DFT results

Formula & Space group & Method & Remark & Fermi-level spin polarization magnitude [%] \\
\hline
Ca3Hf2Ge & P2_1/m & r2SCAN meta-GGA & the magnetic order is undecided & 13 \\